Simulation summary

We ran optB88-vdW on a (11-20)-oriented HfInNTi surface (P-3m1, No. 164) (film thickness 7.9 Å) and found that its work function is 3.69 eV. When N substituting for O (next to 1 Ru) in Ba3Ru2BiO9 (P-3m1) (1 in 18) is calculated with DFT-HSE06 (remark: doubtful: the cells may differ in a second way, such as a distortion that only some of them made, so their differences needn't come from the stated change), the substitution energy E_sub is 2.38 eV. We ran DFT-r2SCAN on a (110)-oriented slab of Ag6AuZn2 (around 11 Å in thickness, indices relative to the ordered structure's axes, outermost Ag exchanged for Cu) and found that its theoretical E_gap is 0.00 eV. We ran DFT-PBEsol on a neutral O interstitial defect in Al5Mn (P-62m, No. 189) (36-atom cell, Mn-rich growth conditions) (remark: doubtful) and found that its E_f is -2.42 eV. We ran DFT-PBEsol on a (11-20)-oriented Ce2N2Se surface (P-3m1, No. 164) (film thickness 7.8 Å) and found that its electron affinity is 3.17 eV. When the (10-10) surface of YbNiAl (P-62m) (17.1 Å film) is calculated with r2SCAN+rVV10, the work function is 2.99 eV. When a (101)-oriented slab of H2Ra2Te (around 8 Å in thickness, indices relative to the ordered structure's axes, outermost H exchanged for I) is calculated with DFT-r2SCAN, the theoretical Eg^dir is 2.640 eV. We ran DFT-r2SCAN on AgNi2Sn4 (C2/m, No. 12) and found that its average volume per atom is 19.9 Å^3/atom. When Ag4Hg3Se9Sn2 (P1, No. 1) is calculated with DFT-HSE06, the theoretical largest spacing between adjacent energy levels near the Fermi level is 0.207 eV and the theoretical energy gap between occupied and unoccupied states is 0.207 eV. We ran TM on a (110)-oriented AlAsGaN surface (P2221, No. 17) (film thickness 3.6 Å) and found that its valence band maximum below the vacuum level is 5.56 eV. When BaO2Y2 (I4/mmm, No. 139) is calculated with DFT-PBEsol, the average volume per atom is 27.9 Å^3/atom. We ran DFT (LDA) on Ta-site Fe (site 2 of 2) in 4Hb-tantalum diselenide (P63/mmc, No. 194) (substitution level 1/12) (remark: doubtful: it includes the strain energy of another functional's geometry) and found that its substitution energy E_sub is 1.30 eV. When a neutral H interstitial defect in Mo2NbW5 (C2/m, No. 12) (24-atom supercell) is calculated with DFT-r2SCAN, the density of states N(E) averaged over approximately EF ± 0.4 eV is 0.436 states/eV per atom. We ran PET-MAD-S 1.6 (machine-learned potential) on MoV (Pm-3m, No. 221) and found that its isotropic shear modulus μ (Hill approximation) is 64.37 GPa, its E_VRH is 171.5 GPa, its elastic constant C11 is 294.7 GPa, its elastic constant C12 is 107.7 GPa, its elastic constant C44 is 49.93 GPa and its Hill-averaged Poisson ratio is 0.332. When P-site N (6-fold site) in tungsten diphosphide (WP2) (C2/m, No. 12) (substitution level 1/24) is calculated with PET-OMat-S (machine-learned potential), the substitution energy E_sub is 1.28 eV. When a neutral vacancy on the N sublattice in AsCaMn2N (Cmcm, No. 63) (30-atom supercell) is calculated with DFT-PBEsol (remark: doubtful: the moment doesn't fit the electron count, so bands are partly filled on this k-mesh), the net spin magnetisation per cell is 0.547 Bohr magnetons and the highest spin magnetic moment among all atomic sites is 3.059 Bohr magnetons. When a (11-20)-oriented CCrNW surface (P3m1, No. 156) (film thickness 7.0 Å) is calculated with DFT-r2SCAN, the density of states N(E) averaged over approximately EF ± 0.2 eV is 0.430 states/eV per atom. We ran HISS on a (10-10)-oriented CoNbP surface (P-62m, No. 189) (film thickness 20.8 Å) and found that its work function is 3.63 eV. When a (110)-oriented SeSnTe surface (C2/m, No. 12) (film thickness 3.8 Å) is calculated with DFT-HSE06 (remark: doubtful: this k-mesh is coarse for a metal), the electron affinity is 4.45 eV. We ran optB88-vdW on Bi substituting for Sn (site 1 of 3) in Sn3Sb4 (C2/m) (1 in 18) and found that its density of states N(E) averaged over approximately EF ± 0.4 eV is 0.418 states/eV per atom. When an atomically thin sheet of InSe2 (C2/m, No. 12) (number of layers: 1) is calculated with r2SCAN+D3(BJ), the energy of cleavage is 0.30 J/m^2. We ran DFT-r2SCAN on a (110)-oriented Rh8Ti surface (I4/mmm, No. 139) (film thickness 17.1 Å) and found that its work function is 4.83 eV. When K substituting for Sr in Sr3Pt (P312) (1 in 18) is calculated with DFT-PBEsol, the substitution energy E_sub is 0.98 eV. When In4N8Sc3Y (R3m, No. 160) is calculated with vdW-DF-cx (remark: doubtful: it includes the strain energy of another functional's geometry), the formation energy from the elements is -1.19 eV/atom.